{"formula": "Al3 Cu1 Ni1", "sg": "R3m", "case": "(11-20) face, 6.9 Å thin film", "xc": "PBEsol", "remark": "doubtful", "density of states within about 0.2 eV of the Fermi level [states/eV per atom]": 0.469}
{"formula": "Ir1 Na2 O4", "sg": "C2/m", "case": "(001) face, 15.7 Å thin film", "xc": "vdW-DF-cx", "density of states within about 0.2 eV of the Fermi level [states/eV per atom]": 0.596, "spin polarisation near the Fermi level [%]": 79.80, "largest spin moment on one atom [μB]": 0.480}
{"formula": "Ag3 Cu1", "sg": "R-3m", "case": "(11-20) face, 4.2 Å thin film", "xc": "PBEsol", "density of states within about 0.2 eV of the Fermi level [states/eV per atom]": 0.300}
{"formula": "TaNb2W2Si10", "sg": "Fmmm", "case": "(001) surface, 11.4 Å film", "xc": "PBEsol", "density of states within about 0.2 eV of the Fermi level [states/eV per atom]": 0.529}
{"formula": "NiAs-type TiS", "case": "(11-20) face, 4.8 Å thin film", "xc": "AM05", "density of states within about 0.2 eV of the Fermi level [states/eV per atom]": 0.988}
{"formula": "Rh3 W1", "sg": "Pmmn", "case": "(100) face, 6.5 Å thin film", "xc": "HSE06", "density of states within about 0.2 eV of the Fermi level [states/eV per atom]": 0.767}
{"formula": "Nb1 Ru3 Ta1 Ti1", "sg": "P4mm", "case": "(110) face, 4.3 Å thin film", "xc": "r²SCAN+SOC", "density of states within about 0.2 eV of the Fermi level [states/eV per atom]": 0.773}
{"formula": "Al4 Co3", "sg": "R-3m", "case": "(10-11) face, 6.8 Å thin film", "xc": "HSE06", "density of states within about 0.2 eV of the Fermi level [states/eV per atom]": 0.265, "spin polarisation near the Fermi level [%]": 2.30, "largest spin moment on one atom [μB]": 1.715}